Within r²SCAN, Si on Ge's site next to Si on Ge's site in α-quartz GeO2 (P3121) (charge 0, C1 symmetry, local vibrational mode: the 8th highest of 16, in a phonon gap) is found to have a proportion of the vibrational mode's kinetic energy carried by one atom of the defect's silicon pair of 0.31, a proportion of the vibrational mode's kinetic energy carried by an O neighbour 1.63 Å away from the Si of the defect (greater share of 2 such neighbours) of 0.21, a kinetic energy distribution (KED) fraction for the most strongly contributing of 3 O atoms located 1.62 Å from the defect Si of 0.10, a KE(O)/KE(mode) for O at 1.62 Å from defect Si (2nd highest ratio of 3 such atoms) of 0.08, an E_kin(atom)/E_kin(mode) for the other of the two Si atoms in the defect of 0.04 and a fractional contribution to the mode kinetic energy from a Ge atom in the neighbourhood of the defect of 0.04. Within r²SCAN, an In atom (bonded to 6 O; to 5 O without the defect; 3.19 Å from the defect) at an O vacancy holding one H (charge +1; as H on metal; the missing O was bonded to 3 Ga; nearest metals Ga at 1.7 Å, Ga at 1.9 Å, Ga at 2.2 Å, In at 3.2 Å and Ga at 3.7 Å) in amorphous In-Ga oxide (In:Ga = 1:2) (remark: such values missed their lab check, which had only other elements; a learned potential made the glass; includes a lasting rearrangement of the glass; the sign means little, as η is near 1) is found to have a QCC C_Q for In-115 of 292 MHz and an electric field gradient asymmetry parameter of 0.96. A Cl atom (bonded to 3 Au of the surface) of the adsorbed product of the step MoCl5 → MoCl4* + Cl* on uncovered (111) face of gold (surface coverage 0.86 nm⁻²) was studied in RPBE ΔSCF on r²SCAN+rVV10 geometries (remark: its lab check passed, but had no case like this; the real surface's full reconstruction is left out; the product may have lower forms), where its Cl 2p3/2 BE (vs. E_F, one-point calibration to experiment) equals 197.47 eV. ligand substitution in water ([Au(C3H4N2)(H2O)]⁺ + C3H4N2 ⇄ [Au(C3H4N2)2]⁺ + H2O) (ligand, in any protonation state: pyrazole) was studied in ωB97M-V/SMD//B3LYP-D4 with no outer waters (remark: this method missed its lab check; the method's mean absolute error on like measurements is 9.3 log units), where its log10 K_assoc at T = 25 °C equals 8.6 and its standard Gibbs energy of reaction (Δ_rG°) at 25 °C equals -49.3 kJ mol⁻¹. hydrogen-occupied oxygen vacancy (one H) in a-In-Sn-Zn-O, metal atomic ratio In:Sn:Zn = 1:1:1 (average over sites) was studied in r²SCAN + transition-state theory (remark: a learned potential made the glass; not checked against measurements; in r2SCAN it would probably ionise first at some sites), where its log10 hopping rate [s⁻¹], easiest (lowest-E_a) H hop among metals, charge +1, 100 °C equals -13.6, its log10 hopping rate [s⁻¹], easiest (lowest-E_a) H hop among metals, charge +1, 250 °C equals -5.8 and its log10 hopping rate [s⁻¹], easiest (lowest-E_a) H hop among metals, charge +1, 400 °C equals -1.5. Within optB88-vdW//rev-vdW-DF2, HCOOH(ads) → COOH(ads) + H(ads) on Ir(111) at a Cl precoverage of 7.8 nm⁻² (supercell area of 1.03 nm²) (remark: not checked against measurements; the layer rearranges into a higher form than its reference, and a lower one may exist; the search may have missed a lower arrangement of the layer) is found to have a ΔE_r (each adsorbed species calculated separately) of -0.26 eV. The reaction S-H* + TiCl4 → S-TiCl3* + HCl (first ligand exchange) on zinc-blende ZnS(110) with 2/3 ML molecular H2S and 1/3 ML dissociated H2S (SH + H), ML counted per top Zn (1.22 nm² supercell) was studied in RPBE//r²SCAN+rVV10 (remark: r2SCAN+rVV10 missed its lab check on barriers; the reference surface relaxed to a lower form), where its activation barrier relative to the adsorbed state equals 0.77 eV, its E_TS − E(separated reactants) equals 1.18 eV, its ΔE‡_rev (adsorbed products) equals 0.39 eV and its effective energy barrier including the desorption step (largest climb from any state to any later state) equals 1.18 eV. Within r²SCAN, carbon-doped GaSb (F-43m) with a dopant concentration of 2.7×10²⁰ atoms/cm³ (1.56% of the antimony replaced) (periodic neutral dopants, pristine r2SCAN+rVV10 cell) is found to have an average linear lattice strain if the cell were allowed to relax of -0.409 % and a doping-induced linear strain coefficient β (ε = βN) of -14.90 Å3. An O atom (bonded to 2 Ga and 1 Zn at 1.84 to 1.95 Å) in amorphous gallium zinc oxide with an atomic Ga:Zn ratio of 2:1 (defect-free, melt-quenched sample 3) was studied in r²SCAN (remark: such values missed their lab check; a learned potential made the glass), where its oxygen-17 quadrupolar coupling C_Q equals 5.14 MHz and its electric field gradient asymmetry parameter equals 0.03. Within r²SCAN+rVV10, the band of the Hf-O stretch of OH bonded to Hf (one mode per cell) at the reacting site before the step O-HfCl2(OH)* + H2O → O-HfCl(OH)2* + HCl (earlier: HfCl4 binds at O-H and loses Cl as HCl, then H2O replaces the grafted group's Cl with OH, releasing HCl) on α-cristobalite SiO2(101) with 4.9 single silanols per nm² (1.6 nm² cell) is found to have an average length of the bonds undergoing the stretching vibration of 1.992 Å and a Cartesian interatomic force constant along the bond of 16.7 eV/Å². Mo on W's site next to interstitial H in 2H-WS2 (P63/mmc) (2H polytype, at the measured lattice, charge 0, Cs symmetry) was studied in HSE, where its d(H–S) at the defect equals 1.389 Å. a parallel bilayer of CdI2-type ZnBr2 on ZrSe2 midway between AbC AbC and AbC BcA stacking (atomic planes listed from the bottom, A/B/C for anions, layers strained to share one in-plane unit cell) was studied in r²SCAN+rVV10 (remark: not checked against measurements), where its total energy relative to the AbC AbC-stacked bilayer equals 17.24 meV per unit cell, its interlayer spacing d (between the facing atomic planes) equals 3.322 Å and its dipole potential step (upper vacuum relative to lower vacuum) equals 89.2 mV. Within HSE, the gallium–nitrogen complex (Ga_Mg–N_O) in magnesia (Fm-3m, no. 225) (charge +1, spin 1/2, about C2v symmetry, nucleus: N with 1 Ga at 1.99 Å and 5 Mg at 2.17 to 2.22 Å, part of the defect and with the most spin) is found to have a ¹⁴N isotropic hyperfine coupling constant of 14.9 MHz, a ¹⁴N dipolar HFCC A_dip (A∥ = A_iso + 2A_dip) of 36.1 MHz, a ¹⁴N nuclear quadrupole coupling constant of 6.15 MHz, an asymmetry parameter η of 0.38, a Voronoi spin population of the atom of 0.786 electrons and a s-orbital spin population in the atom's PAW sphere of 0.016 electrons. The band of the Hf-Cl stretch of Cl bonded to Hf (mixed with the motion of the slab's own bonds; one mode per cell) at the reacting site before the step O-HfCl3* + H2O → O-HfCl2(OH)* + HCl (earlier: HfCl4 binds at O-H and loses Cl as HCl) on amorphous InGaZnO4 with a surface OH density of 6.9 nm⁻² (1.2 nm² surface cell) was studied in r²SCAN+rVV10 (remark: one small patch, and a learned potential made the glass; other bonds also changed, which the equation doesn't show; less sure, as it couples to atoms that were held), where its fraction of the band's vibrational character from the assigned motion equals 59 %. Within r²SCAN molecular dynamics, a recoiling O atom in HfO2 (monoclinic baddeleyite structure, axes a < b < c, β = 99°, bonded to 4 Hf, 192-atom cell at 0 K, kicked about 3° off [100], 61° from pointing at a bonded neighbour, on a line that passes 1.1 Å from the O atom 2.8 Å ahead, one trajectory after a recoil of 42.8 eV) is found to have a primary knock-on atom (PKA) kinetic energy E_k at a simulation time of 27.44 fs of 15.09 eV, a primary knock-on atom (PKA) kinetic energy E_k at a simulation time of 41.25 fs of 8.56 eV, a primary knock-on atom (PKA) kinetic energy E_k at a simulation time of 62.71 fs of 1.03 eV, a primary knock-on atom (PKA) kinetic energy E_k at a simulation time of 93.6 fs of 0.02 eV, a primary knock-on atom (PKA) kinetic energy E_k at a simulation time of 140.85 fs of 0.62 eV and a primary knock-on atom (PKA) kinetic energy E_k at a simulation time of 208.33 fs of 0.43 eV. The ligand transfer F* + Zn(CH3)2 → CH3* + ZnF(CH3), which hands CH3 to a top La atom (originally bonded to 9 F) on LaF3(0001) (1.33 nm² cell) was studied in r²SCAN+rVV10, where its atomic charge of the reacting F atom at the transition state from Bader analysis equals -0.78 e, its atomic charge of the reacting Zn atom at the transition state from Bader analysis equals 1.03 e and its atomic charge of the reacting C atom at the transition state from Bader analysis equals -0.41 e. Within HSE06 on r²SCAN geometries, a Ga atom (bonded to 4 O; to 5 O without the defect; 3.32 Å from the defect) at interstitial H (charge -1; as a hydroxyl; nearest metals Zn at 2.5 Å, Ga at 2.5 Å, Zn at 2.6 Å, Ga at 2.8 Å and Ga at 3.0 Å) in amorphous gallium zinc oxide with an atomic Ga:Zn ratio of 5:1 (remark: such values missed their lab check; a learned potential made the glass; metals trap two of the electrons) is found to have a C_Q(⁷¹Ga) of 19.0 MHz. Within harmonic transition-state theory on r²SCAN+rVV10//rev-vdW-DF2, the reaction RuCl2(CO)3* + H* → RuCl(CO)3* + HCl* on Ru(0001) precovered with 9.8 H per nm² (1.02 nm² cell) (remark: the same calculation in rev-vdW-DF2 missed its lab check on clean surfaces' barriers; the barrier may be too high, as the path starts above the reactants' lowest state; the barrier may be too low, as DFT didn't follow the whole path; DFT didn't follow the whole path; may be too fast, as any rise to the separated fragments isn't counted) is found to have a log10(k_f/s⁻¹) at 200 °C, per site at unit coverages of -3.9, a log10(k_f/s⁻¹) at 300 °C, per site at unit coverages of -0.9 and a log10(k_f/s⁻¹) at 400 °C, per site at unit coverages of 1.2. An In atom (with a share of the trapped electrons; neighbours O at 2.06, 2.13, 2.25 and 2.27 Å; nearest metal Zn at 3.18 Å; 1.96 Å from the defect) at an O vacancy with one H 3.2 Å away (charge -1; as H on metal; the missing O was bonded to 1 In, 1 Ga and 1 Zn; the metals nearest to the vacant site are In at 1.7 Å, In at 2.0 Å, In at 2.3 Å, Zn at 2.3 Å and Zn at 3.7 Å) in a-InGaZnO (In:Ga:Zn = 5:1:6) was studied in r²SCAN (remark: not checked against measurements; a learned potential made the glass; the structure isn't a minimum in HSE06; metals trap two of the electrons, and in HSE06 such forms are almost never as stable as charge +1; without the cell's charged background, about 0.2 eV higher per unit of positive charge; with the core hole its sign may differ), where its initial-state In 1s binding energy relative to the average for indium in the defect-free film equals 0.19 eV and its initial-state indium 1s core-electron binding energy minus that of the same atom without the defect equals 0.17 eV. Within r²SCAN+rVV10, the ligand transfer F* + HCOOH → HCOO* + HF, which hands HCOO to a top Al atom (originally bonded to 2 O and 2 F) on fluorinated α-Al2O3(0001), with 10.2 F per nm² (1.37 nm² cell) (remark: the starting site has a lower form) is found to have a r(O-Al) at the TS, bond formed of 1.93 Å, a r(H-F) at the TS, bond formed of 1.27 Å, a H-O separation at the saddle point (bond broken in the reaction) of 1.13 Å and a lower bound on ν‡, the imaginary frequency at the saddle point of 581 cm⁻¹. An In atom (bonded to 5 O; 3.92 Å from the defect) at an O vacancy with one H 4.0 Å away (charge -1; as H on metal; the missing O was bonded to 4 In; the metals nearest to the vacant site are In at 1.7 Å, In at 1.9 Å, In at 2.0 Å, Zn at 3.7 Å and Ga at 3.8 Å) in amorphous In-Ga-Zn oxide (In:Ga:Zn = 4:1:1) was studied in r²SCAN (remark: not checked against measurements; a learned potential made the glass; metals trap two of the electrons, and in HSE06 such forms are almost never as stable as charge +1; without the cell's charged background, about 0.2 eV higher per unit of positive charge; with the core hole its sign may differ), where its initial-state In 1s binding energy relative to the average for indium in the defect-free film equals -0.14 eV and its initial-state indium 1s core-electron binding energy minus that of the same atom without the defect equals 0.00 eV. [Sn(NH3)(OH)(H2O)2]⁺ in aqueous solution (distorted seesaw, singlet) was studied in B3LYP-D4/C-PCM with no outer waters, where its oxygen–hydrogen bond length for the most positive hydrogen equals 0.972 Å, its zero-point energy (ZPE) equals 255.5 kJ mol⁻¹ and its CN of Sn equals 4. the reactant complex of the gas-phase ligand exchange SiH3F + BH3 → SiH4 + BH2F (singlet) was studied in PBE0-D3(BJ)//ωB97X-D3(BJ) (remark: not checked against measurements), where its 298 K enthalpy referenced to the isolated reactants equals -83.4 kJ mol⁻¹. Within r²SCAN, the beryllium–silicon complex (Be_Al–Si_Al) in wurtzite aluminium nitride (P63mc, no. 186) (charge 0, C1 symmetry, atom: the defect's Be, with 4 N as neighbours) is found to have a highest single-atom vibrational wavenumber with all other atoms frozen of 570 cm⁻¹, an Einstein wavenumber along the intermediate principal axis (all other atoms fixed) of 561 cm⁻¹ and a lowest vibrational wavenumber from the single-atom partial Hessian (all other atoms frozen) of 451 cm⁻¹.